DFT results

When Bi2 Ca1 F11 (space group Ibam, orthorhombic) is calculated with r2SCAN meta-GGA, the intensity reflection coefficient at 450 nm is 7 %, the intensity reflection coefficient at 550 nm is 5 %, the intensity reflection coefficient at 633 nm is 3 % and the intensity reflection coefficient at 650 nm is 3 %.
We ran r2SCAN meta-GGA on Al1 Hf1 Mn4 (space group F-43m, cubic) and found that its absorption cross section per particle volume (C_abs/V) for a small sphere immersed in water, 400 to 700 nm is 14 μm²/μm³ and its absorption cross section per particle volume (C_abs/V) for a small sphere immersed in water, 700 to 1350 nm is 3.2 μm²/μm³.
We ran r2SCAN meta-GGA on Au1 Pd1 (space group Pmma, orthorhombic) and found that its minimum palladium–gold bond distance d_min is 2.80 Å.
When La1 Mg2 P2 (space group P-3m1, trigonal) is calculated with r2SCAN meta-GGA, the principal component of the electric field gradient at the lanthanum site is -0.78 ×10²¹ V/m², the electric field gradient asymmetry η at the lanthanum nucleus is 0.00, the abs(CQ) for La is 3.89 MHz, the highest nuclear quadrupole resonance frequency of lanthanum is 0.834 MHz, the principal component of the electric field gradient at the magnesium site is 0.05 ×10²¹ V/m² and the electric field gradient asymmetry η at the magnesium nucleus is 0.00.
We ran r²SCAN+rVV10 shifted to the HSE06 gap on Rb2PtBr4 (space group I4/mmm) and found that its E_onset (direct absorption, α = 1/μm) is 4.44 eV, its calculated absorption edge offset above Eg is 1.40 eV, its E_onset (direct absorption, α = 10/μm) is 4.77 eV, its direct absorption coefficient at 589 nm is 0.00 per μm and its theoretical maximum power conversion efficiency of a 0.5 μm thick solar cell from direct absorption is 0.5 %.
We ran r2SCAN meta-GGA on Ga12 Sc3 Ti1 (space group P4/mmm, tetragonal) and found that its absorption cross section per particle volume (C_abs/V) for a small sphere immersed in water, 400 to 700 nm is 10 μm²/μm³ and its absorption cross section per particle volume (C_abs/V) for a small sphere immersed in water, 700 to 1350 nm is 4.4 μm²/μm³.
We ran r²SCAN+U on Ag1 Cl6 Li2 Ni1 (space group P1, triclinic) and found that its net magnetization is 0.0 μB/atom.
When YFeC (space group Imma) is calculated with r²SCAN + spin-orbit coupling, the MAE density is 1.30 MJ/m³ and the E_MAE is 0.39 meV per magnetic atom.
We ran r²SCAN+rVV10 on BaZrAs2 (space group R-3m) and found that its mean atoms-in-molecules (AIM) charge on Ba is 1.25 e, its mean atoms-in-molecules (AIM) charge on Zr is 1.82 e and its mean atoms-in-molecules (AIM) charge on As is -1.54 e.
When As2 In1 O8 Y1 (space group I-4m2, tetragonal) is calculated with r²SCAN shifted to the HSE06 gap, the long-wavelength index of refraction is 1.83, the electronic dielectric constant is 3.37, the index of refraction n for 589 nm light is 1.86, the zero-frequency electronic birefringence Δn(0) is 0.101, the Δn at 589 nm is 0.105 and the Abbe value is 45.
We ran r2SCAN meta-GGA on YbRhO3 (space group Cmcm) and found that its plasma energy is 0.43 eV, its square root of the mean-square Fermi velocity is 0.45 ×10⁵ m/s, its ρ0 × λ is 150 ×10⁻¹⁶ Ω m², its lowest plasma frequency ωp is 0.15 eV, its highest plasma frequency ωp in any direction is 0.59 eV and its best-axis ρλ is 93.0 ×10⁻¹⁶ Ω m².
We ran r²SCAN+rVV10 on Bi2 Ge3 S6 (space group R3m, rhombohedral) and found that its G is 18.6 GPa, its E is 46.6 GPa, its Poisson ratio is 0.25, its mass density is 5.45 g/cm3, its bulk modulus is 28.3 GPa and its A^U is 2.0.
When Pd2 Si2 Th1 (space group I4/mmm, tetragonal) is calculated with r2SCAN meta-GGA, the density of states at the Fermi level with spin-orbit coupling is 0.42 per eV per atom.
When O8 Pa1 Rb1 V2 (space group P-3m1, trigonal) is calculated with r2SCAN meta-GGA, the principal component of the electric field gradient at the vanadium site is -2.64 ×10²¹ V/m², the electric field gradient asymmetry η at the vanadium nucleus is 0.00, the abs(CQ) for V is 3.32 MHz and the highest nuclear quadrupole resonance frequency of vanadium is 0.711 MHz.
We ran r2SCAN meta-GGA on Cu1 Fe1 Sn1 Ti1 (space group F-43m, cubic) and found that its imaginary dielectric function ε2 (interband only) at 3 eV is 17 and its imaginary dielectric function ε2 (interband only) at 5 eV is 11.
When Ga2 Rh3 Ta1 (space group P4/mmm, tetragonal) is calculated with r2SCAN meta-GGA, the mean Bader atomic volume of tantalum is 13.9 Å3, the mean Bader atomic volume of rhodium is 16.6 Å3 and the mean Bader atomic volume of gallium is 10.7 Å3.